{"formula": "GeBiSbTe4", "case": "nanosheet, uniaxial strain of +1.5% parallel to the shortest primitive vector", "xc": "PBEsol", "remark": "doubtful: the gap is so narrow that the bands may be inverted", "average electron effective mass [m_e]": 0.09}
{"formula": "CuH4VO4", "sg": "P-1", "xc": "rVV10", "remark": "doubtful: the gap is so narrow that the bands may be inverted", "average electron effective mass [m_e]": 4.43}
{"formula": "Zr3Hf2O10", "sg": "C2/m", "xc": "mBJ", "average electron effective mass [m_e]": 1.29}
{"formula": "defect chalcopyrite zinc thiogallate", "case": "under biaxial strain of +2% in the (001) plane", "xc": "r2SCAN", "average electron effective mass [m_e]": 0.24}
{"formula": "Sr2HfSnO6", "sg": "Fm-3m", "case": "at 2 GPa", "xc": "PBE", "average electron effective mass [m_e]": 0.34}
{"formula": "BaHfSi3O9", "sg": "#188", "case": "under biaxial strain of -0.8% in the (0001) plane", "xc": "BLYP", "average electron effective mass [m_e]": 0.61}
{"formula": "ordered Ge2.5Si0.5N4", "sg": "#6", "xc": "rev-vdW-DF2", "average electron effective mass [m_e]": 0.29}
{"formula": "Ag4ClI3", "sg": "P3m1", "case": "-1% uniaxial strain along [11-20]", "xc": "LDA", "average electron effective mass [m_e]": 0.20}
{"formula": "W2Mo2Se7Te", "sg": "#6", "case": "under biaxial strain of +1.5% in the (100) plane, other dimensions fixed", "xc": "GFN1-xTB (tight binding)", "remark": "doubtful: it relaxed to a cell whose proportions differ from the given one's by over 8%", "average electron effective mass [m_e]": 1.12}
{"formula": "SrCaTi2O6", "sg": "#123", "case": "in the BaCaTi2O6 lattice", "xc": "optB86b-vdW", "average electron effective mass [m_e]": 0.58}
{"formula": "WMoS2Se2", "sg": "P-6m2", "case": "-0.75% uniaxial strain along [1-100]", "xc": "PBE+D3(BJ)", "remark": "doubtful", "average electron effective mass [m_e]": 0.50}
{"formula": "Cs2HgSe", "sg": "#221", "xc": "PBE", "average electron effective mass [m_e]": 0.44}